DFT-r2SCAN run on Hf2Pt3Zn (P4mm) finished: maximum ρλ over the transport axes = 36.0 ×10⁻¹⁶ Ω m²
DFT-r2SCAN run on orthorhombic WRhIr₂ (Amm2, no. 38) finished: reflectivity (450 nm) = 62 %, reflectivity (550 nm) = 60 %, reflectivity (633 nm) = 58 %, reflectivity (650 nm) = 58 %